First-principles data

reaction tmm* → CH2C(CH)CH2* + H* on Hf/N-terminated HfN(100), tmm: trimethylenemethane
functional: RPBE//rev-vdW-DF2
forward activation barrier from the adsorbed reactant: 1.68 eV

aqueous Ti-O scission with HF as the etching species (Ti(OH)<sub>3</sub>-OTi(OH)<sub>3</sub> cluster for TiO<sub>2</sub>), plus 3 explicit H2O, etchant conc. 1 M, route beginning with attachment of the incoming group to the metal
functional: ωB97M-V/C-PCM//B3LYP-D4
remark: this method missed its lab check; the metal has fewer neighbors than in many solids, so may react far more easily than its film; the metal may hold too few waters; ωB97M-V's barriers on metals are below measured ones; forms with a further bridge, which can be much lower, were left out
base-10 logarithm of the per-bond Eyring rate in s⁻¹ at 25 °C and an etchant concentration of 1 mol L⁻¹: 3.2

rutile GeO2 (P42/mnm), Au on Ge's site, net spin 0 μB at charge +1 and 1 μB at charge 0, in a metastable form at charge 0
functional: DFT (r2SCAN)
remark: such energies were too low in their lab check
vertical PL energy, conduction band electron captured by the defect at q = +1: 0.26 eV
vertical absorption energy for exciting an electron from the defect at charge 0 to the conduction band: 2.24 eV
classical (Franck-Condon) emission energy for radiative hole capture at charge 0: 0.26 eV
Franck-Condon photoionization energy for hole release from charge +1: 2.24 eV

Al(N(CH3)2)2(EtCp) adsorbed on Al-terminated Ni2Al3(10-11)
functional: optB88-vdW//rev-vdW-DF2
remark: the same calculation in rev-vdW-DF2 missed its lab check on binding energies; an adsorbate's ring lies on the surface, and has nearly left its metal
free energy of adsorption with harmonic vibrational contributions at 200 °C and 10 Pa: -1.71 eV
free energy of adsorption with harmonic vibrational contributions at 300 °C and 10 Pa: -1.34 eV
free energy of adsorption with harmonic vibrational contributions at 400 °C and 10 Pa: -0.97 eV

non-crystalline Ga-Zn oxide of metal composition Ga:Zn = 5:1, O atom (bonded to 3 Ga at 1.83 to 1.99 Å), defect-free, melt-quenched sample 6
functional: DFT (r2SCAN)
remark: such values missed their lab check; a learned potential made the glass
¹⁷O quadrupolar coupling constant C_Q: 5.80 MHz
electric field gradient asymmetry parameter: 0.50

sp²-bonded a-BN, reaction B-N + H2 → B-H + H-N of one molecule with one B-N bond, at one 1.51 Å bond picked for a low transition state and for a low product, with the attacked B bonded to 3 N, and the leaving N to 3 B at angles of 105° and 135° to the bond, at the transition state
functional: r2SCAN+rVV10
remark: the glass is a bond-switching model
Bader charge on the attacking H atom of the molecule: -0.36 e
Bader charge of the transferred hydrogen: 0.22 e

amorphous In-Ga oxide (In:Ga = 1:5), O atom (bonded to 3 Ga; 2.38 Å from the defect) at an O vacancy holding two H (charge 0; as two H on metals; the missing O was bonded to 3 Ga; nearest metals Ga at 1.9 Å, Ga at 1.9 Å, Ga at 2.1 Å, Ga at 3.1 Å and Ga at 3.6 Å)
functional: DFT (r2SCAN)
remark: such values missed their lab check; a learned potential made the glass
¹⁷O quadrupolar coupling constant C_Q: 6.07 MHz
electric field gradient asymmetry parameter: 0.23

amorphous In-Ga-Zn-O (In:Ga:Zn = 1:3:2), O atom (neighbours Ga at 1.86 Å (which has 4 O), Zn at 2.03 Å (4 O), Zn at 2.11 Å (4 O), In at 2.27 Å (6 O)), defect-free, melt-quenched sample 8
functional: HSE06 ΔSCF on r2SCAN geometries
remark: not checked against measurements; a learned potential made the glass
O 1s core-level binding energy shift relative to the O average in the defect-free film: 0.16 eV

bare Al(111) substrate, ordered monolayer of the thiol C12H26S (R-SH → RS* + ½ H2, R = dodecyl), 4.84 molecules per square nanometre, with 1 in the computational cell
functional: BEEF-vdW on rev-vdW-DF2 geometries
remark: not checked against measurements; a thicker slab binds a little more weakly
SAM formation energy per molecule vs the unfunctionalized surface and gas-phase precursor (negative if exothermic): -1.60 eV

exchange reaction Rh(CH<sub>3</sub>)Cl<sub>2</sub>(g) + Al(CH<sub>3</sub>)<sub>3</sub>(g) → Rh(CH<sub>3</sub>)<sub>2</sub>Cl(g) + Al(CH<sub>3</sub>)<sub>2</sub>Cl(g)
functional: collision theory for hard spheres 5 Å across
remark: not checked against measurements; no saddle was found, and the real rate may be far lower; needs a change of spin, so may be far slower
log10 k (upper bound, k in cm³ molecule⁻¹ s⁻¹, singlet path, high-pressure limit, 100 °C): -9.5
log10 k (upper bound, k in cm³ molecule⁻¹ s⁻¹, singlet path, high-pressure limit, 200 °C): -9.5
log10 k (upper bound, k in cm³ molecule⁻¹ s⁻¹, singlet path, high-pressure limit, 300 °C): -9.4
log10 k (upper bound, k in cm³ molecule⁻¹ s⁻¹, singlet path, high-pressure limit, 400 °C): -9.4

decomposition Ni(CH<sub>2</sub>CHCH<sub>2</sub>)<sub>2</sub>* → Ni(CH<sub>2</sub>CHCH<sub>2</sub>)(CH<sub>2</sub>CCH<sub>2</sub>)* + H* over Ni-terminated δ-Ni<sub>2</sub>Si(100), indexed with b < a < c
functional: harmonic transition-state theory on RPBE//rev-vdW-DF2
log10 of the forward rate constant in s⁻¹ at 200 °C: 2.2
log10 of the forward rate constant in s⁻¹ at 300 °C: 4.1
log10 of the forward rate constant in s⁻¹ at 400 °C: 5.4

amorphous In-Ga-Zn oxide (In:Ga:Zn = 2:3:1), O atom (neighbours Ga at 1.83 Å (which has 4 O), Ga at 1.87 Å (5 O), In at 2.06 Å (6 O)), defect-free, quenched sample 3, 1 eV broadening, energy scale calibrated to ZnO's measured peak
functional: LAK with a full core hole on r2SCAN geometries
remark: not checked against measurements; a learned potential made the glass
oxygen K-edge photoabsorption cross section at peak 1 of 4: 1.00 Mb
σ<sub>peak</sub> (O K-edge, 2nd of 4 peaks): 0.88 Mb
O K-edge absorption cross section at the 3rd of 4 peaks: 0.69 Mb
photoabsorption cross-section σ at O K-edge peak 4 of 4: 0.38 Mb